{"formula": "Si(100)-(2×1) surface with one NH2 and one H per dimer (all NH2 on the same side of the dimer row)", "case": "etch step (*Si)2(*SiH)Si(NH2) + HF(g) → (*Si)(*SiH)SiF(NH2) + *SiH (HF breaking the Si-Si back bond), 1.18 nm² cell", "xc": "transition-state theory on rev-vdW-DF2//r²SCAN+rVV10", "remark": "r2SCAN+rVV10 missed its lab check on barriers", "log base 10 of the number of barrier crossings per second per open site from the gas at 250 °C and 1 Torr": -4.8, "log base 10 of the number of barrier crossings per second per open site from the gas at 600 °C and 1 Torr": -1.6, "base-10 logarithm of the first-order rate constant in s⁻¹ for reaction of the adsorbed reactant at 25 °C": -12.8, "base-10 logarithm of the first-order rate constant in s⁻¹ for reaction of the adsorbed reactant at 250 °C": -1.6, "base-10 logarithm of the first-order rate constant in s⁻¹ for reaction of the adsorbed reactant at 600 °C": 4.5}
{"formula": "α-cristobalite SiO2 cut along the (101) plane and hydroxylated to 4.9 Q³ Si–OH groups per nm²", "case": "etch step (*O)3GeF + HF(g) → (*O)2GeF2 + *OH (HF breaking the Ge-O back bond; Ge in place of the reacting Si atom), 1.63 nm² cell", "xc": "transition-state theory on r²SCAN+rVV10", "remark": "this method missed its lab check on barriers; a lower path may exist", "log base 10 of the number of barrier crossings per second per open site from the gas at 250 °C and 1 Torr": -3.2, "log base 10 of the number of barrier crossings per second per open site from the gas at 600 °C and 1 Torr": -1.0, "base-10 logarithm of the first-order rate constant in s⁻¹ for reaction of the adsorbed reactant at 25 °C": -8.3, "base-10 logarithm of the first-order rate constant in s⁻¹ for reaction of the adsorbed reactant at 250 °C": 0.5, "base-10 logarithm of the first-order rate constant in s⁻¹ for reaction of the adsorbed reactant at 600 °C": 5.1}